Calculated properties

tetragonal Cr2LiO8Sc (No. 119) by r2SCAN => principal EFG component V_zz at the Li site 0.121 ×10²¹ V/m², EFG asymmetry (Li) 0.00, magnitude of C_Q(Li) 0.117 MHz, highest ν_NQR(Li) 0.059 MHz, principal EFG component V_zz at the Sc site 2.68 ×10²¹ V/m², EFG asymmetry (Sc) 0.00